hybrid DFT (HSE06) predicts that In6As5P in P31m has a calculated bandgap of 0.61 eV. DFT (r2SCAN) predicts that orthorhombic LuSn2(001) surface in Cmcm (thickness t = 10.6 Å) has an E_surf of 0.98 J/m^2. hybrid DFT (HSE06) gives tetragonal TaNbIn(100) surface in I4mm (thickness t = 5.2 Å) a vacuum work function of 3.37 eV. DFT (PBEsol) gives monoclinic RbAg3Se2 in C2/m a heat of formation of -0.41 eV atom⁻¹. OFR2 predicts that triclinic ordered AuN2Te0.5Se0.5 in P1 (remark: doubtful: it includes the strain energy of another functional's geometry) has a heat of formation of -0.02 eV atom⁻¹. hybrid DFT (HSE06) predicts that MgLa2SnO6 in R-3 has a heat of formation of -2.94 eV atom⁻¹. HSE12s gives tetragonal Sc5CSe4 in I4/m a mean density of states in a window of roughly ±0.4 eV centred on EF of 0.399 states/eV per atom. vdW-DF3-opt1 predicts that trigonal MgScCu2Ga2(11-20) surface in P-3m1 (thickness t = 6.4 Å) has a mean density of states in a window of roughly ±0.2 eV centred on EF of 0.661 states/eV per atom. DFT (r2SCAN) predicts that a neutral rhodium vacancy defect in trigonal Rh2Pd in P-3m1 (27-atom host supercell, Pd-rich regime) has a defect formation enthalpy ΔHf of 1.65 eV. DFT (r2SCAN) gives InGa3P2As2 in Pmm2 a calculated maximum bandgap in the neighbourhood of the Fermi energy of 1.055 eV and a calculated electronic gap between occupied and empty levels of 1.055 eV. r²SCAN+rVV10 predicts that Na substituting for Mg (5-fold site) in Mg3BN3 in P4/mmm (1 in 24) (remark: doubtful) has a total spin magnetic moment of the cell of 0.331 μ_B and a maximum site-projected spin moment of 0.186 μ_B. hybrid DFT (HSE06) gives the (110) surface of Gd2AgZn in P4/mmm (10.1 Å film) (remark: doubtful: it includes the strain energy of another functional's geometry) an E_surf of 1.02 J/m^2. DFT (r2SCAN) gives a neutral cobalt-on-ruthenium antisite defect (site 1 of 4) in orthorhombic Ru7CoAl8 in Cmmm (vs. pure elements, 32 atoms/cell) a defect formation enthalpy ΔHf of 0.35 eV. hybrid DFT (HSE06) predicts that a neutral nitrogen-on-carbon antisite defect in a sheet of CoC4N2H4Cl2 (vs. pure elements, 26 atoms/cell) (remark: doubtful) has a defect formation enthalpy ΔHf of 1.11 eV. DFT-LDA predicts that Co3Al2Si in P4/mmm has a mean density of states in a window of roughly ±0.2 eV centred on EF of 0.553 states/eV per atom, a spin polarisation in the vicinity of the Fermi level of 15.48 % and a maximum site-projected spin moment of 0.423 μ_B. hybrid DFT (HSE06) gives a neutral Zr vacancy (site 2 of 2) in ZrMoN2 in R-3 (48-atom cell) a mean density of states in a window of roughly ±0.4 eV centred on EF of 0.267 states/eV per atom. DFT (r2SCAN) predicts that hexagonal Ru4Rh3 in P6_3/m has a lattice parameter along the a axis of 7.165 angstrom and a unit-cell parameter c of 4.277 angstrom. hybrid DFT (HSE06) predicts that a neutral Nb vacancy (site 1 of 3) in Nb7Ru in I4/mmm (32-atom cell) has a mean density of states in a window of roughly ±0.4 eV centred on EF of 0.762 states/eV per atom. DFT (PBEsol) gives silicon replacing germanium in tetragonal MgLu2Ge2 in P4/mbm (1 in every 12 substituted) a mean density of states in a window of roughly ±0.4 eV centred on EF of 0.305 states/eV per atom. DFT (r2SCAN) predicts that hexagonal Ti2PtAgAl2 in P-6m2 has a cell volume per atom of 15.8 A^3/atom. DFT (PBEsol) predicts that vanadium replacing molybdenum in tetragonal Ta2MoPd in P4/mmm (1 in every 8 substituted) has a ΔE_sub of 0.28 eV. DFT (PBEsol) gives Cu substituting for Mn in Y2MnGa3 in P63/mmc (16.7% Cu) a mean density of states in a window of roughly ±0.4 eV centred on EF of 0.718 states/eV per atom, a spin polarisation in the vicinity of the Fermi level of -16.69 %, a total spin magnetic moment of the cell of 11.24 μ_B and a maximum site-projected spin moment of 2.870 μ_B. MACE-MPA-0 (machine-learned potential) gives Rh4PtGa5 in P4/mmm a G_VRH of 32.81 GPa, a VRH Young's modulus of 92.89 GPa, an elastic modulus C11 of 221.2 GPa, an elastic modulus C12 of 153.8 GPa, an elastic modulus C13 of 176.4 GPa and an elastic modulus C33 of 195.8 GPa. DFT-LDA gives selenium replacing bromine (next to 2 Ge and 1 Mn) in monoclinic Mn2GeBr6 in C2/m (1 in every 24 substituted) a total spin magnetic moment of the cell of 39 μ_B and a maximum site-projected spin moment of 4.576 μ_B. PBEsol+DMFT predicts that Sr3MnSnO7 in I4mm (remark: not the ground state) has a largest persistent d-electron local moment in the paramagnet of 2.983 μ_B and a largest instantaneous d-electron local moment of 3.185 μ_B. DFT (PBEsol) predicts that monoclinic CoS2Cl2(001) surface in C2/m (thickness t = 20.9 Å) has a calculated bandgap of 0.00 eV. DFT (PBEsol) gives a neutral interstitial nitrogen atom in cubic VPdNi4 in F-43m (vs. pure elements, 24 atoms/cell) a defect formation enthalpy ΔHf of 0.81 eV. r²SCAN+SOC gives Cd substituting for Na in NaInGe in F-43m (1 in 8) a mean density of states in a window of roughly ±0.4 eV centred on EF of 0.137 states/eV per atom. DFT (PBEsol) predicts that trigonal Li6NCl3(11-20) surface in P-3m1 (thickness t = 7.2 Å) has a conduction band minimum below the vacuum level of 1.83 eV. DFT (PBEsol) predicts that rhombohedral Fr3Cu3Sb2 in R-3m has a Debye temperature (elastic) of 95.17 K. DFT (PBEsol) gives tetragonal ZrNb2Mo(110) surface in P4/mmm (thickness t = 6.8 Å) a calculated bandgap of 0.00 eV. DFT (r2SCAN) predicts that triclinic ordered KSbS0.5Te1.5 in P1 has a cell volume per atom of 38.3 A^3/atom.